SnGeO4 (Cmmm, No. 65) (+1% biaxial strain in the (001) plane) was studied in GW (G₀W₀@PBE), where its theoretical direct band gap equals 2.501 eV. Within rSCAN, a sheet of HfZrSe4 (+1% biaxial strain in its plane) is found to have a theoretical direct band gap of 0.843 eV. Within GW (G₀W₀@PBE), W3MoSe8 (Pmm2) is found to have a theoretical direct band gap of 1.357 eV. In3GaN4 (C2/m, No. 12) was studied in LDA (VWN), where its theoretical direct band gap equals 0.825 eV.